DFT results

| Formula | Theory | Remark | Reaction energy (each species adsorbed separately) [eV] |
|---|---|---|---|
| the reaction CH3CCH* → CH2CCH* + H* on Rh(100) | r²SCAN+rVV10//rev-vdW-DF2 | not checked against measurements | -0.07 |